r2SCAN with semicore states run on InGaZnO4 (amorphous, low density, 4.75 g/cm³), O atom (bonded to 2 In, 1 Ga and 1 Zn at 2.03 to 2.21 Å), defect-free quenched configuration #1 (remark: such values missed their lab check; a learned potential made the glass) finished: ¹⁷O C_Q = -1.51 MHz